* Ga₃Rh₂Li in P3̄m1, no. 164: GGA-PBEsol compression modulus 152 GPa
* samarium tantalate in Cmc2₁, no. 36: r²SCAN (remark: 4f moments left out) net magnetization 0.00 Bohr magnetons per atom
* vysotskite (palladium sulfide) in P4₂/m, no. 84, temperature: 600, bands: hse06, carriers: electrons, doping: 19: r2SCAN's bands fitted to HSE06's (with spin-orbit coupling) electronic band gap used (HSE06 hybrid functional, spin-orbit effects included) 0.87 eV
* AuAg₂Ge₅P₆ in I4̄2m, no. 121: r2SCAN+rVV10 compression modulus 80 GPa
* Cs2HgSiTe4 in C2: r2SCAN+rVV10 net magnetization 0.00 Bohr magnetons per atom
* ZnBe2O3 in Cmc21: r²SCAN high-frequency dielectric constant ε∞ (r2SCAN) 3.36
* Ga₈Ir₄Si in Cmce, no. 64: HSE calculated Eg^dir 0.77 eV
* GeSb₂ in P3̄m1, no. 164: r2SCAN+rVV10 calculated electronic band gap 0.00 eV
* GeSiS₃ in P2₁/c, no. 14: Boltzmann equation in r2SCAN+rVV10 proportion of κL due to wave-like phonon tunnelling at 300 K (Boltzmann equation, r2SCAN) 7.08 %, max/min LTC anisotropy at 300 K (DFT-r2SCAN + BTE) 3.43, minimum over directions of the lattice thermal conductivity κl at 300 K from r2SCAN Boltzmann transport 1.00 W m-1 K-1, mean relative phonon linewidth at 300 K (BTE, r2SCAN) 2.15 %, mean phonon thermal conductivity κph at 300 K calculated using r2SCAN with van der Waals corrections 1.8 W m-1 K-1
* Ga₂GeS in I4̄2d, no. 122: r2SCANh, of the electrons alone, at long wavelengths optical birefringence 0.130, optical refractive index 3.202
* Ba3Pb2Be4Ti4O17 in C2: at 0 K, r2SCAN largest clamped electro-optic coefficient 15.62 pm/V, clamped Pockels figure of merit n³r maximised over direction 179.6 pm/V, maximum ratio of clamped n³r to the dielectric constant in the field direction 4.94 pm/V
* Zn₂HgTe₂I₂ in P4̄m2, no. 115: r2SCAN+rVV10 volume 33.5 Å3/atom